Calculated properties

| crystal | symmetry | system | functional | density of electronic states g(E) within roughly 0.2 eV on either side of the Fermi level [states/eV per atom] |
|---|---|---|---|---|
| Ca4Pt intermetallic | No. 221 | lattice fixed to that of Ca4Ni | LAK | 0.601 |